Computed values

optB88-vdW predicts that the CdK$_{2}$Cl$_{4}$(100) surface (C2/m) (t$_{film}$ = 5.7 Å) (remark: doubtful: it includes the strain energy of another functional's geometry) has a surface energy γ of 0.34 J m-2.

PBEsol predicts that the HgBa$_{2}$Sb$_{2}$(100) surface (Cmc2$_{1}$) (t$_{film}$ = 9.7 Å) has a surface energy γ of 0.61 J m-2.

HISS predicts that the CrTa$_{2}$(001) surface (I4/mmm) (t$_{film}$ = 4.8 Å) (remark: doubtful: it includes the strain energy of another functional's geometry) has a surface energy γ of 2.83 J m-2.

PBEsol predicts that the Cu$_{4}$Au(110) surface (I4/m) (t$_{film}$ = 4.1 Å) has a surface energy γ of 1.82 J m-2. Experiment gives Cu0.8Au0.2 (alloy) a mean surface energy of 1.16 J/m² (1123 K).

PBEsol gives the Ga$_{5}$CrTi$_{6}$(001) surface (Immm) (t$_{film}$ = 6.0 Å) a surface energy γ of 1.73 J m-2.

MS-B86bl gives the (110) surface of Au3Sn2Sb (C2/c) (13.1 Å film) (remark: doubtful: it includes the strain energy of another functional's geometry) a surface energy γ of 0.66 J m-2.

EAM (force field) predicts that the (110) surface of FeCo2Pt5Ni2 (P2/m) (9.2 Å film) has a surface energy γ of 2.72 J m-2.

r2SCAN gives the ZnRh$_{2}$Y$_{2}$(010) surface (C2/c) (t$_{film}$ = 8.0 Å) a surface energy γ of 1.49 J m-2.

SevenNet-l3i5+D3(BJ) (machine-learned potential) predicts that the HfLi$_{2}$Na$_{2}$O$_{4}$(001) surface (C2/m) (t$_{film}$ = 12.2 Å) has a surface energy γ of 0.78 J m-2.

r²SCAN+SOC predicts that the (10-10) surface of Ca2Pd6Ge3 (P-62m) (12.6 Å film) (remark: doubtful: it includes the strain energy of another functional's geometry) has a surface energy γ of 1.04 J m-2.

HSE12s gives the Au$_{2}$YMg(110) surface (P4/mmm) (t$_{film}$ = 7.2 Å) (remark: doubtful: it includes the strain energy of another functional's geometry) a surface energy γ of 0.88 J m-2.

LDA gives the InPt$_{2}$Sc$_{2}$(101) surface (P4/mbm) (t$_{film}$ = 12.1 Å) (remark: doubtful: it includes the strain energy of another functional's geometry) a surface energy γ of 1.76 J m-2.